Simulation summary

## PtCu [P63/mmc]
HSE06 results
calculated Eg: 0.0 eV